Computed values

At the r²SCAN level, an O atom (bonded to 3 Ga; 3.85 Å from the defect) at interstitial H (charge -1; as a hydroxyl; nearest metals Ga at 2.3 Å, Ga at 2.4 Å, In at 2.6 Å, Ga at 2.8 Å and Ga at 3.0 Å) in amorphous In-Ga oxide (In:Ga = 1:5) (remark: not checked against measurements; a learned potential made the glass; metals trap two of the electrons, and in HSE06 such forms are almost never as stable as charge +1; without the cell's charged background, about 0.2 eV higher per unit of positive charge; with the core hole its sign may differ) shows an initial-state O 1s core-level binding energy shift relative to the O average in the defect-free film of -0.43 eV and a defect-induced initial-state shift in the O 1s binding energy of the same atom of -0.54 eV.

According to ωB97X-D3(BJ), gaseous MoFCl (name: chlorofluoromolybdenum) has a Mo Hirshfeld charge of 0.56 e, a F Hirshfeld charge of -0.30 e, a Cl Hirshfeld charge of -0.26 e, a Hirshfeld atomic spin population of molybdenum of 3.77, a Hirshfeld atomic spin population of fluorine of 0.10 and a Hirshfeld atomic spin population of chlorine of 0.13.

At the PBEsol level, a single Rh adatom on bare β-Si3N4(0001) (unreacted with the surface) (remark: the same calculation in r2SCAN+rVV10 missed its lab check; the surface is metastable, as it has a lower form) shows an E_bind vs. free atom (> 0 if bound) of 5.88 eV.

At the r2SCAN+rVV10 level, the etch step H2O2(g) → H2O (near the surface, with no covalent bond to it) + O (on its neighbour Si), with the surface's Si-Si parted (the first reaction of H2O2 near the C-Si dimer bond of (*Si)2(*SiH)CH; C in place of the reacting Si atom) on (2×1) Si(100) with H on every dimer atom, one each (simulation cell with a 1.18 nm² cross-section parallel to the surface) shows a zero-point correction to the activation barrier from the adsorbed state of -0.05 eV, a difference in zero-point vibrational energy between the transition state and the separated reactants of -0.02 eV, a zero-point energy correction to the pre-reaction adsorption energy of 0.04 eV and a zero-point correction to ΔE_r, infinitely separated reactants to product of 0.01 eV.

According to dielectric-dependent range-separated hybrid r2SCAN, an adatom of Ge on free-standing monolayer GeSe (puckered) (remark: the defect holds the carrier little better than the perfect sheet does; an unsure charge correction; a charge is only barely stable; such values missed their lab check) has a transition level ε(−/2−) measured from the VBM of 2.31 eV, a transition level ε(−/2−) measured down from the CBM of 0.35 eV and an ε(-1/-2) − E_vac of -3.21 eV.

According to harmonic transition-state theory on r2SCAN+rVV10//rev-vdW-DF2, c-[C(C(CH)(CH3))CCHC(CH3)(O)CHCH]* + O* → c-[C(C(C)(CH3))CCHC(CH3)(O)CHCH]* + OH* on Ru(10-11) (remark: the same calculation in rev-vdW-DF2 missed its lab check on barriers) has a log10 of the forward rate constant in site⁻¹ s⁻¹ at 200 °C and unit coverages of -4.5, a log10 of the forward rate constant in site⁻¹ s⁻¹ at 300 °C and unit coverages of -1.4, a log10 of the forward rate constant in site⁻¹ s⁻¹ at 400 °C and unit coverages of 0.9 and a common logarithm of the rate constant of the back reaction in s⁻¹ per site, at 300 °C and unit coverages of 0.9.

According to r²SCAN, the fluorine-on-oxygen substitutional defect in amorphous indium-gallium-zinc oxide (In:Ga:Zn molar ratio of 2:1:2) (O site with d(O–Ga) = 1.90 Å and d(O–In) = 2.04, 2.11 Å in the defect-free cell, ε_F at CBM, μ = ½E(F2) and ½E(O2)) (remark: a learned potential made the glass; not checked against measurements; one site in one model) has a formation energy of the defect in the +1 charge state of -1.48 eV.

At the PBEsol level, the Σ17 (410)[001] symmetric tilt grain boundary in rutile TiO2 (remark: from thin grains and few k-points, so it can be tenths of an eV off; the two grains' band edges are offset, which narrows the gap; may depend on the cell's size) shows an energy of the highest occupied state relative to the bulk valence-band top of -0.14 eV and a lowest unoccupied level relative to the bulk CBM of 0.08 eV.

According to B3LYP-D4/C-PCM, the intermediate in the aqueous oxidation of the Si-C bond of Si(OSiH3)3-CH3 (a cluster model of a low-k organosilicate) by peracetic acid (3 further explicit waters, etchant at 1 mol/L, multistep oxidation; at this point: adduct) has a Si–C_LG distance (LG: leaving group) of 1.868 Å.

According to LDA, Pca21-phase Hf0.5Zr0.5O2 doped with 12.5% La and 6.25% Ge (cation-site basis) and containing 3.12% compensating O vacancies (O-site basis) (σ = 0, Hf13Zr13La4Ge2O62 SQS (one configuration), monodomain, direction 1 = longest axis, direction 3 = +P defined from the fluorite structure) (remark: not checked against measurements; the polar phase is strongly distorted) has a d33 of -1.4 pm/V, a d31 of 2.9 pm/V, a d32 of -1.1 pm/V, a d15 of 13.1 pm/V, a d24 of 25.3 pm/V and a piezoelectric strain coefficient d33,f of a laterally clamped film, along c of -1.01 pm/V.

According to r²SCAN, diffusion of interstitial Ag in bixbyite diindium trioxide (Ia-3) (path: the lowest for long-range travel, charge +1) (remark: not checked against measurements) has a diffusion barrier at -1.5% volume change under isotropic (hydrostatic) strain of 1.304 eV, a diffusion barrier at +1.5% volume change under isotropic (hydrostatic) strain of 1.176 eV, a minimum hopping barrier among orientations at ε_biaxial = -2% in the (001) plane of 1.220 eV, a minimum hopping barrier among orientations at ε_biaxial = +2% in the (001) plane of 1.018 eV, an E_m under [110] uniaxial stress at -1% strain (most favourable orientation) of 1.218 eV and an E_m under [110] uniaxial stress at +1% strain (most favourable orientation) of 1.226 eV.

At the ωB97X-D3(BJ) level, gaseous ScCl3(SMe2)⁺ (doublet, cation of: trichloro(dimethyl sulfide)scandium) shows a largest angle subtended at Sc by Cl and S of 86 °.